Compound & Space group & Functional & Cohesive energy E$_{coh}$ [eV atom⁻¹] \\
\hline
orthorhombic Pb$_{3}$(B$_{3}$O$_{7}$)(NO$_{3}$) & Pnma, no. 62 & r2SCAN+rVV10 & 5.39 \\